Simulation summary

Task: estimate the DFT (r2SCAN) result for monoclinic Ba<sub>2</sub>BiAcO<sub>6</sub> in C2/m.
Answer: net magnetization 0.00 μ_B/atom

Q: What does r²SCAN+U give for monoclinic VO(OH) in Pc?
A: The net magnetization is 0.00 μ_B/atom.

Task: estimate the DFT (r2SCAN) result for orthorhombic LaNi<sub>4</sub>Si in Cmmm.
Answer: net magnetization 0.00 μ_B/atom

Q: What does r²SCAN+rVV10 give for tetragonal MgBe<sub>3</sub>C<sub>2</sub> in P4/nmm?
A: The net magnetization is 0.00 μ_B/atom.

Task: estimate the DFT (r2SCAN) result for tetragonal U<sub>5</sub>N<sub>6</sub>S<sub>4</sub> in I4/mmm.
Answer: net magnetization 0.27 μ_B/atom

Task: estimate the DFT (r2SCAN) result for monoclinic RhPtSi<sub>2</sub> in P2<sub>1</sub>/m.
Answer: net magnetization 0.00 μ_B/atom

Q: What does r²SCAN+U give for triclinic Rb<sub>4</sub>NiO<sub>5</sub> in P-1?
A: The net magnetization is 0.00 μ_B/atom.

Q: What does r²SCAN+rVV10 give for triclinic Cs<sub>3</sub>FeSe<sub>3</sub> in P-1?
A: The net magnetization is 0.00 μ_B/atom.

Q: What does r²SCAN+rVV10 give for tetragonal TlCdF<sub>3</sub> in I4/mcm?
A: The net magnetization is 0.00 μ_B/atom.

Q: What does DFT-PBEsol give for tetragonal ZrNbRu<sub>2</sub>As<sub>2</sub> in P-4m2?
A: The net magnetization is 0.00 μ_B/atom.

Q: What does r²SCAN+rVV10 give for orthorhombic Ba<sub>2</sub>BiCuSe<sub>4</sub> in Amm2?
A: The net magnetization is 0.00 μ_B/atom.

Q: What does DFT-PBE give for cubic SmRhBi in F-43m (remark: 4f moments left out)?
A: The net magnetization is 0.00 μ_B/atom.

Task: estimate the r²SCAN+U+rVV10 result for orthorhombic WICl<sub>2</sub> in Cmcm.
Answer: net magnetization 0.75 μ_B/atom

Q: What does hybrid DFT (HSE06) give for tetragonal KBaSeF in P4/nmm?
A: The net magnetization is 0.00 μ_B/atom.

Task: estimate the DFT (r2SCAN) result for Sr3Mn4Ni2P6 in I4/mmm.
Answer: net magnetization 0.00 μ_B/atom

Task: estimate the DFT-PBE result for triclinic Co<sub>2</sub>B<sub>2</sub>O<sub>5</sub> in P-1.
Answer: net magnetization 0.00 μ_B/atom